Computed values

[r2SCAN+rVV10] adsorbate-free β-Ga2O3(010), surface Ga atom (bonded to H and 3 O; 0.2 Å below the adsorbate-free surface's top heavy atom) beside reacted SiHMe3 (split into C3H9Si (on O) and H (on Ga)), adsorption density 0.73 nm⁻² (remark: the surface is metastable, as it has a lower form; other products may be lower): bond length Ga-H = 1.53 Å, shortest bond length Ga-O = 1.79 Å, longest bond length Ga-O = 2.02 Å